DFT results

- Zr2Al2O7 with an amorphous structure, reaction Zr-O + HCl → Zr-Cl + H-O of one molecule with one Zr-O bond, at one 2.17 Å bond picked for a low transition state and for a low product, with the attacked Zr bonded to 7 O, and the leaving O to 1 Al and 2 Zr at angles of 99° and 138° to the bond, in the product: r2SCAN+rVV10 (remark: a learned potential made the glass; other bonds change too; the molecule falls apart with no barrier; the attacked bond doesn't fully break) distance from the attacked Zr to the leaving O 2.41 Å, distance from the attacked Zr to the molecule's Cl 3.06 Å, distance from the molecule's Cl to the transferred H 2.69 Å, distance from the leaving O to the transferred H 0.98 Å